Calculated properties

crystal & symmetry & case & functional & theoretical gap between filled and empty levels [eV] \\
\hline
Ba₂In₂O₅ & Pmm2, #25 & neutral Hᵢ, 36-atom cell & DFT (PBEsol) & 0.000 \\